DFT results

compound; space group; theory; result
orthorhombic Ba4LaCrTi4O15; #65; r2SCAN+U; "electron mass parallel to the c-axis 0.65 m_e; electron effective mass me* along the a direction 5.9 m_e; electron mass parallel to the b-axis 19 m_e"
C4H6O3; P21/c; r2SCAN+rVV10; "electron m* at 2° relative to the c axis 1.9 m_e; electron mass parallel to the b-axis 2.5 m_e; CB effective mass me* at 2° from the a* direction 5.1 m_e"
orthorhombic EuY2Se4; #62; r2SCAN+rVV10; "electron mass parallel to the b-axis 0.33 m_e; electron mass parallel to the c-axis 0.74 m_e; electron effective mass me* along the a direction 1.5 m_e"
2H-CuScO2; #194; DFT (r2SCAN); "mn* parallel to the (001) plane 1.2 m_e; electron mass parallel to the c-axis 1.1 m_e"
rhombohedral MnHfCl6; #148; r2SCAN+U+rVV10; "mn* parallel to the (001) plane 2.3 m_e; electron mass parallel to the c-axis 4.9 m_e"
C4H16Ga2MnN4S4; C2/c; r2SCAN+rVV10; "electron m* at 3° relative to the c axis 6.5 m_e; electron mass parallel to the b-axis 7.5 m_e; CB effective mass me* at 3° from the a* direction 8.9 m_e"
orthorhombic BiO(NO3); #39; r2SCAN+rVV10; "electron mass parallel to the b-axis 0.62 m_e; electron mass parallel to the c-axis 0.93 m_e; electron effective mass me* along the a direction 3.3 m_e"
triclinic Ce6OsBr10; #2; r2SCAN+U; electron effective mass at 10° from [110] 18 m_e
orthorhombic Sr5NbN5; #57; DFT (r2SCAN); "electron mass parallel to the b-axis 0.37 m_e; electron mass parallel to the c-axis 0.45 m_e; electron effective mass me* along the a direction 0.48 m_e"
monoclinic NaFeUN3; #11; DFT (r2SCAN); "electron mass parallel to the b-axis 2.0 m_e; electron effective mass at 2° from [101] 7.8 m_e"
monoclinic Na8Sb2S; #12; r2SCAN+rVV10; "electron m* at 5° relative to the c axis 0.14 m_e; CB effective mass me* at 5° from the a* direction 0.17 m_e; electron mass parallel to the b-axis 0.18 m_e"
tetragonal FrTcO4; #141; DFT (r2SCAN); "mn* parallel to the (001) plane 2.7 m_e; electron mass parallel to the c-axis 6.7 m_e"
NaCrTiS4; Cm; DFT (r2SCAN); electron mass parallel to the b-axis 0.30 m_e
trigonal MgCdSe2; #156; r2SCAN+rVV10; "mn* parallel to the (001) plane 0.16 m_e; electron mass parallel to the c-axis 0.17 m_e"
tetragonal Cs2Hg6S7; #102; r2SCAN+rVV10; "mn* parallel to the (001) plane 0.22 m_e; electron mass parallel to the c-axis 0.17 m_e"
monoclinic C4H2O4N2; #14; r2SCAN+rVV10; "electron effective mass in a direction tilted 4 degrees from the a axis 0.89 m_e; electron mass parallel to the b-axis 4.1 m_e; effective electron mass at 4° to the ab-plane normal 12 m_e"
orthorhombic Cs2CeAsS3Cl2; #62; r2SCAN+rVV10; electron mass parallel to the b-axis 9.9 m_e
orthorhombic GaSnO(BO3); #62; DFT (r2SCAN); "electron mass parallel to the b-axis 0.47 m_e; electron mass parallel to the c-axis 0.88 m_e; electron effective mass me* along the a direction 3.4 m_e"
monoclinic K3ScTe3; #12; r2SCAN+rVV10; "electron effective mass at 7° from [10−1] 1.7 m_e; electron effective mass along [101] 2.9 m_e; electron mass parallel to the b-axis 44 m_e"
C14H14Br2N4Pb; P2/c; r2SCAN+rVV10; electron mass parallel to the b-axis 8.9 m_e
RbKFe2Se4; C2; r2SCAN+rVV10; "electron m* at 3° relative to the c axis 2.2 m_e; CB effective mass me* at 3° from the a* direction 8.9 m_e; electron mass parallel to the b-axis 10 m_e"
rhombohedral Bi2MnPdO6; #146; r2SCAN+U; "mn* parallel to the (001) plane 1.2 m_e; electron mass parallel to the c-axis 1.5 m_e"
tetragonal PmF3; #139; DFT (r2SCAN); "mn* parallel to the (001) plane 0.60 m_e; electron mass parallel to the c-axis 0.49 m_e"
tetragonal Tl2GeCl4; #139; r2SCAN+rVV10; "mn* parallel to the (001) plane 0.21 m_e; electron mass parallel to the c-axis 24 m_e"